First-principles data

We ran r2SCAN meta-GGA on La2PaPuN6 (P21/c) and found that its volume is 15 Å³/atom.